compound & space group & system & functional & remark & result \\
\hline
ZrV2B2 & I4/mmm & Mo substituting for V, 1 in 10 & optB88-vdW & - & mean density of states in a window of roughly ±0.4 eV centred on EF 0.486 states/eV per atom \\
ordered Ba0.5Sr0.5AgAs0.5Sb0.5 & Imm2 & - & GGA-PBEsol & - & mean density of states in a window of roughly ±0.4 eV centred on EF 0.152 states/eV per atom; ΔE_mix vs. P-6m2 Ba2Ag2AsSb and P-6m2 Sr2Ag2AsSb 6.679 meV per atom \\
ordered ScTe0.5Se0.5 & P6_3/mmc & I-on-Te substitution, 1 in 8 & HSE & - & mean density of states in a window of roughly ±0.4 eV centred on EF 0.386 states/eV per atom \\
NbWGe2Si2 & P4mm & neutral vacancy on the Si sublattice (next to 1 Ge, 1 Nb, 4 Si and 4 W), 24-atom cell & HSE & - & mean density of states in a window of roughly ±0.4 eV centred on EF 0.302 states/eV per atom \\
FePtPdNi5 & Pmmm & - & r²SCAN & - & mean density of states in a window of roughly ±0.4 eV centred on EF 0.883 states/eV per atom; spin polarization near the Fermi level -65.16 %; maximum local spin moment 3.273 μ_B \\
TaNb2Ge6 & C222 & - & HSE & - & mean density of states in a window of roughly ±0.4 eV centred on EF 0.284 states/eV per atom \\
rutile RuO2 & - & neutral vacancy on the O sublattice, 24-atom cell & r²SCAN & - & mean density of states in a window of roughly ±0.4 eV centred on EF 0.627 states/eV per atom \\
delta′-Ti2N & - & Nb-on-Ti substitution, 2.78% Nb & GGA-PBEsol & - & mean density of states in a window of roughly ±0.4 eV centred on EF 0.471 states/eV per atom \\
ω-WB2 & - & - & r²SCAN+rVV10 & - & mean density of states in a window of roughly ±0.4 eV centred on EF 0.250 states/eV per atom \\
Cu2AgAl3 & P4/mmm & - & revTPSS & - & mean density of states in a window of roughly ±0.4 eV centred on EF 0.309 states/eV per atom \\
UAgCu4 & F-43m & Ta substituting for U, 1 in 4 & HSE & not the ground state; doubtful: the cells may be in different spin or electronic states, so their differences needn't come from the stated change & mean density of states in a window of roughly ±0.4 eV centred on EF 0.358 states/eV per atom; spin polarization near the Fermi level 4.43 % \\
VCo3Si5 & I-4m2 & Pt-on-Co substitution (next to 8 Si), 1 in 12 & GGA-PBEsol & - & mean density of states in a window of roughly ±0.4 eV centred on EF 0.326 states/eV per atom \\